the breaking of the boron–oxygen bond of B(OH)2–OSi(OH)3, a molecular model of borosilicate glass, by H3PO4 together with the H3O⁺ ion in water (associative mechanism, 3 additional explicit waters, preformed etchant complex at 1 mol/L) was studied in ωB97M-V/SMD//B3LYP-D4 (remark: this method missed its lab check), where its Eel(product complex) − Eel(separated reactants) equals -35.6 kJ mol⁻¹.
the wet-etch step in which aqueous HF2⁻ breaks the Zr-O bond of the ZrO2 cluster model Zr(OH)F2-OZr(OH)3 (with 3 extra explicit water molecules and 1 M etchant, route where the new group first attaches to the metal) was studied in ωB97M-V/SMD//B3LYP-D4 (remark: this method missed its lab check; includes the metal's uptake of water; the metal may hold too few waters; forms with a further bridge, which can be much lower, were left out), where its Eel(product complex) − Eel(separated reactants) equals -227.5 kJ mol⁻¹.
Si-Si bond cleavage in Si(OH)3-SiH2F (a cluster model of silicon) by HF2⁻ in aqueous solution (explicit solvation by 3 further H2O, 1 mol dm⁻³ etchant, by an associative mechanism) was studied in ωB97M-V/SMD//B3LYP-D4 (remark: this method missed its lab check), where its Eel(product complex) − Eel(separated reactants) equals -190.7 kJ mol⁻¹.
scission of the Si–P linkage in SiH2(OH)–PH2 (cluster representing Si:P) by the NH2O⁻ anion in water (explicit solvation by 3 further H2O, 1 mol dm⁻³ etchant, by an associative mechanism) was studied in ωB97M-V/SMD//B3LYP-D4 (remark: this method missed its lab check), where its Eel(product complex) − Eel(separated reactants) equals -131.8 kJ mol⁻¹.
Si-Si bond cleavage in Si(SiH3)(OH)2-SiH3 (a cluster model of silicon) by HF2⁻ in aqueous solution (explicit solvation by 2 further H2O, 1 mol dm⁻³ etchant, by an associative mechanism) was studied in ωB97M-V/SMD//B3LYP-D4 (remark: this method missed its lab check), where its Eel(product complex) − Eel(separated reactants) equals -163.7 kJ mol⁻¹.